At the r2SCAN meta-GGA level, an O atom (bonded to 2 In and 1 Ga; 3.03 Å from the defect) at an O vacancy (charge +2; the missing O was bonded to 2 In and 2 Ga; nearest metals Ga at 2.2 Å, In at 2.3 Å, Ga at 2.3 Å, In at 2.7 Å and Zn at 3.0 Å) in InGaZnO4 with an amorphous structure (remark: such values missed their lab check; a learned potential made the glass; includes a lasting rearrangement of the glass) shows a ¹⁷O C_Q of 4.46 MHz and a quadrupole asymmetry parameter η of 0.17.